Simulation summary

| crystal | space group | case | method | remark | formation energy [eV] |
|---|---|---|---|---|---|
| strontium magnesium yttrium sulfide Sr$_3$MgY$_3$S$_8$ | R$\bar{3}$m, no. 166 | neutral C at an interstitial site (C$_{i}$), 30-atom cell, from the pure elements | HSE06 hybrid DFT | doubtful: it includes the strain energy of another functional's geometry | 3.44 |
| Y$_8$SiBi$_3$Te$_4$ | R$\bar{3}$m, no. 166 | neutral Y antisite on the Te site (Y$_{Te}$) (site 1 of 2), 32-atom cell, from the pure elements | MS-PBEl | doubtful: it includes the strain energy of another functional's geometry | 5.00 |
| Pb3Sn2Se4Te | Cm | neutral Pb-on-Sn antisite (next to 6 Se), 30-atom cell, from the pure elements | r2SCAN meta-GGA | - | -0.56 |
| hafnium vanadium carbide Hf$_4$VC$_5$ | R$\bar{3}$m, no. 166 | neutral C vacancy (Vac$_{C}$) (site 2 of 3), 30-atom cell, from the pure elements | HSE06 hybrid DFT | doubtful: it includes the strain energy of another functional's geometry | -0.60 |
| Mg2NiAg | Fm-3m | neutral Ag vacancy, 32-atom cell, from the pure elements | MS-PBEl | - | 0.78 |
| ordered AlP$_{0.8}$Sb$_{0.2}$ | Cm, no. 8 | neutral P vacancy (V$_{P}$) (site 3 of 4), 30-atom cell, from the pure elements | DFT (PBEsol) | doubtful: it relaxed to a cell whose proportions differ from the given one's by over 8% | 4.08 |
| Cd$_5$B$_3$O$_9$F | Cm, no. 8 | neutral Cd vacancy (V$_{Cd}$) (next to 2 F and 4 O), 36-atom cell, from the pure elements | DFT (PBEsol) | - | 4.73 |
| intermetallic MgCoZn$_{12}$ | C2/m, no. 12 | neutral Co antisite on the Zn site (Co$_{Zn}$) (site 2 of 4), 28-atom cell, from the pure elements | PET-OMat-S (machine-learned potential) | - | -0.25 |
| titanium copper germanide TiCu$_2$Ge | P4/mmm, no. 123 | neutral Cu antisite on the Ti site (Cu$_{Ti}$), 32-atom cell, from the pure elements | r2SCAN meta-GGA | - | 1.84 |
| MgY2S4 | Cmc21 | neutral Y-on-Mg antisite, 28-atom cell, from the pure elements | r2SCAN meta-GGA | doubtful: it includes the strain energy of another functional's geometry | -1.20 |
| intermetallic Pt$_4$AuZn$_{10}$ | C2/m, no. 12 | neutral Au antisite on the Pt site (Au$_{Pt}$) (site 2 of 2), 45-atom cell, from the pure elements | r2SCAN meta-GGA | - | 0.78 |
| La6AsP2Se3 | C2/m | neutral P-on-Se antisite (site 1 of 2), 36-atom cell, from the pure elements | BEEF-vdW | doubtful: it includes the strain energy of another functional's geometry | 0.77 |
| Ce4Rh12Si | Im-3m | neutral Rh-on-Ce antisite, 34-atom cell, from the pure elements | DFT (PBEsol) | - | 3.76 |
| intermetallic LaPt$_3$Al$_2$ | P6/mmm, no. 191 | neutral Al interstitial (Al$_{i}$), 36-atom cell, from the pure elements | DFT (PBEsol) | doubtful | 1.15 |
| Hf5C4N | C2/m | neutral O interstitial, 30-atom cell, from the pure elements | DFT (PBEsol) | - | 1.21 |
| SiTe2 | C2/c | neutral Si interstitial, 36-atom cell, Te-rich | rVV10 | - | 1.28 |
| barium iridium rhodium phosphide BaIrRhP$_2$ | I$\bar{4}$m2, no. 119 | neutral Ir antisite on the Rh site (Ir$_{Rh}$), 25-atom cell, from the pure elements | HSE06 hybrid DFT | doubtful: it includes the strain energy of another functional's geometry | 0.39 |
| lanthanum palladium oxide LaPd$_2$O$_4$ | I4$_1$/a, no. 88 | neutral Pd vacancy (V$_{Pd}$), 28-atom cell, from the pure elements | HSE06 hybrid DFT | doubtful: it includes the strain energy of another functional's geometry | 5.27 |
| Ti4ZnInO2 | P-6m2 | neutral Ti-on-In antisite, 32-atom cell, from the pure elements | r2SCAN meta-GGA | - | -0.67 |
| Ba$_2$Pd$_6$SiP | R$\bar{3}$m, no. 166 | neutral Si antisite on the Pd site (Si$_{Pd}$), 30-atom cell, from the pure elements | HSE06 hybrid DFT | doubtful: it includes the strain energy of another functional's geometry | 1.22 |
| Zr4Bi3 | I-43d | neutral Zr vacancy, 28-atom cell, Zr-rich | r2SCAN+SOC | doubtful: it includes the strain energy of another functional's geometry | 0.51 |
| La2Pd6BSn | C2/m | neutral La interstitial, 30-atom cell, from the pure elements | PET-OMAD-S (machine-learned potential) | - | -0.76 |
| Ti$_2$Nb$_4$CN$_5$ | P1, no. 1 | neutral Nb vacancy (V$_{Nb}$) (site 1 of 4), 36-atom cell, from the pure elements | SevenNet-l3i5 (machine-learned potential) | - | 1.63 |
| titanium gold gallium carbide Ti$_4$AuGaC$_2$ | P$\bar{6}$m2, no. 187 | neutral Ti vacancy (V$_{Ti}$) (site 2 of 2), 32-atom cell, from the pure elements | r2SCAN+SOC | doubtful: it includes the strain energy of another functional's geometry | 4.55 |
| PtSe$_2$Br$_2$ | - | neutral Se antisite on the Br site (Se$_{Br}$) in a sheet, 20-atom cell, from the pure elements | DFT-LDA | doubtful: it includes the strain energy of another functional's geometry | 1.75 |
| Sr$_2$Au$_4$Ge$_3$As | P$\bar{4}$m2, no. 115 | neutral Ge vacancy (V$_{Ge}$) (4-fold site), 30-atom cell, from the pure elements | r2SCAN+SOC | - | -0.01 |
| ordered TiSi$_{0.5}$Ge$_{1.5}$ | C222, no. 21 | neutral Si vacancy (V$_{Si}$), 36-atom cell, from the pure elements | DFT-LDA | doubtful: it includes the strain energy of another functional's geometry | 2.29 |
| MoCr4 | I4/m | neutral Mo vacancy, 25-atom cell, Mo-rich | r2SCAN meta-GGA | - | 3.24 |
| calcium copper zinc germanide Ca$_2$Cu$_3$ZnGe$_4$ | P$\bar{4}$m2, no. 115 | neutral Ca vacancy (V$_{Ca}$), 30-atom cell, from the pure elements | PET-OMat-S (machine-learned potential) | - | 3.15 |
| intermetallic BaIrRhCu | R3m, no. 160 | neutral Cu interstitial (Cu$_{i}$), 32-atom cell, from the pure elements | r2SCAN meta-GGA | doubtful | 1.38 |
| intermetallic Ti$_2$Pt$_3$Pd$_3$ | P6$_3$/mmc, no. 194 | neutral Ti antisite on the Pd site (Ti$_{Pd}$), 48-atom cell, from the pure elements | r2SCAN meta-GGA | - | 0.24 |
| barium palladium tin phosphide BaPd$_4$SnP$_2$ | P4/mmm, no. 123 | neutral Pd vacancy (V$_{Pd}$), 32-atom cell, from the pure elements | optB88-vdW | doubtful: it includes the strain energy of another functional's geometry | 0.79 |